* bare RuAl(110), surface Ru atom (bonded to 6 Al and 4 Ru, and to 2 F of the adsorbate; 0.1 Å above the adsorbate-free surface's top heavy atom) beside reacted CF3 (split into CF (on Ru) and 2 × F (on Al and Ru)), coverage 1.00 per nm²: RPBE ΔSCF on r²SCAN+rVV10 geometries (remark: its lab check passed, but had no case like this; other products may be lower) Ru 3d5/2 core-level shift with respect to the substrate line -0.13 eV